First-principles data

Compound, Symmetry, Method, Remark, Result
Zr3CrCo8, No. 160, r²SCAN, -, density ρ 8.14 g cm⁻³
C32H28CuN4O8, No. 2, r2SCAN+rVV10, -, avg. Bader vol. (N) 12.5 Å³; avg. Bader vol. (H) 6.5 Å³; avg. Bader vol. (Cu) 10.4 Å³; avg. Bader vol. (C) 9.2 Å³; avg. Bader vol. (O) 15.0 Å³
RhPt6Ge, Fmmm, r²SCAN, -, Rh-site V_zz 6.68 ×10²¹ V/m²; η of the EFG at Rh 0.28; Ge-site V_zz 4.48 ×10²¹ V/m²; η of the EFG at Ge 0.21; absolute value of eQV_zz/h at the germanium nucleus 21.2 MHz; position of the highest-frequency peak in the germanium NQR spectrum 3.52 MHz
Y3Pd4Si4, No. 71, r²SCAN, -, reflectivity for light of wavelength 450 nm 30 %; reflectivity for light of wavelength 550 nm 48 %; reflectivity for light of wavelength 633 nm 54 %; reflectivity for light of wavelength 650 nm 55 %
C5H8N2O, No. 2, r2SCAN+rVV10, -, electron DOS mass m_de 6.1 mₑ; CB effective density of states at room temperature 3.8e+20 cm⁻³; splitting between the lowest and second-lowest conduction bands 0.25 eV; hole effective mass 12 mₑ; hole density-of-states effective mass 14 mₑ; effective density of states in the valence band at room temperature 1.4e+21 cm⁻³
Na2Tl2CoF6, C2/m, r2SCAN+U, -, Na-site V_zz 0.83 ×10²¹ V/m²; η of the EFG at Na 0.27; absolute value of eQV_zz/h at the sodium nucleus 2.08 MHz; position of the highest-frequency peak in the sodium NQR spectrum 1.05 MHz; Tl-site V_zz -9.17 ×10²¹ V/m²; η of the EFG at Tl 0.26
Sr4LaMn5O15, No. 12, r2SCAN+U, -, G 122 GPa; elastic modulus (E) 299 GPa; lateral contraction ratio ν 0.23; density ρ 5.96 g cm⁻³; hydrostatic bulk modulus 182 GPa; universal elastic anisotropy (A_U) 0.02
HfZr2FeRh2Al3, No. 38, r²SCAN, "metallic, and in good metals electrons carry most of the heat", B/G ratio 2.60; longitudinal sound velocity 5.32 km s⁻¹; shear sound velocity 2.69 km s⁻¹; average acoustic velocity 3.01 km s⁻¹; characteristic Debye temperature Θ 351 K; minimum lattice thermal conductivity 0.91 W/(m·K)
Ba5YTe6, C2/m, r2SCAN+rVV10, -, Y-site V_zz 0.21 ×10²¹ V/m²; η of the EFG at Y 0.99
Ca2Ni6BP, No. 166, r²SCAN, -, free-carrier plasma frequency 2.52 eV; Fermi velocity v_F (rms) 2.29 ×10⁵ m/s; ρλ 19.9 ×10⁻¹⁶ Ω m²; plasma frequency along the direction where it is lowest 2.47 eV; Drude plasma energy (maximum over directions) 2.55 eV; resistivity × MFP along the best axis 19.3 ×10⁻¹⁶ Ω m²
GdRhPt, No. 74, r²SCAN, -, gadolinium site moment 7.14 μB; rhodium site moment -0.11 μB; platinum site moment -0.04 μB
Cr4InAlC2, No. 187, r²SCAN, -, G 88.0 GPa; elastic modulus (E) 212 GPa; lateral contraction ratio ν 0.20; density ρ 6.13 g cm⁻³; hydrostatic bulk modulus 119 GPa; universal elastic anisotropy (A_U) 0.03
Tb2ZnMnO6, No. 14, r2SCAN+U, -, atomic volume 11.1 A^3/atom
BaTi6O11, Cmc21, r2SCAN+U, -, atomic volume 11.8 A^3/atom
La3Mg7Ga4, No. 12, r²SCAN, -, G 33.8 GPa; elastic modulus (E) 83.0 GPa; lateral contraction ratio ν 0.23; density ρ 4.30 g cm⁻³; hydrostatic bulk modulus 50.1 GPa; universal elastic anisotropy (A_U) 1.3
VFe6Si, No. 123, r²SCAN, -, formation enthalpy -0.15 eV atom⁻¹
LiNbI6, No. 12, r2SCAN+rVV10, -, atomic volume 35.8 A^3/atom
Hf3Si, No. 223, r²SCAN, -, avg. Bader charge (Hf) 0.59 e; avg. Bader charge (Si) -1.78 e
BaBePuN3, No. 11, r²SCAN, -, bandgap calculated with spin–orbit coupling (SOC) 0.00 eV
Ti2V, No. 65, r²SCAN, -, largest on-site spin moment (sphere-integrated) 1.99 μB
NiAu2GaO4, No. 164, r2SCAN+U, -, G 57.6 GPa; elastic modulus (E) 156 GPa; lateral contraction ratio ν 0.35; density ρ 10.3 g cm⁻³; hydrostatic bulk modulus 167 GPa; universal elastic anisotropy (A_U) 1.9
Ni5Pt4Au, No. 123, r²SCAN, -, ρλ product along the least favorable axis 13.3 ×10⁻¹⁶ Ω m²; spin polarization of the current 49 %
Pb2PdF6, No. 64, r²SCAN, -, energy separation ΔE to the next valence band 0.00 eV
cuprous fluoride, No. 141, r²SCAN, -, formation enthalpy -1.13 eV atom⁻¹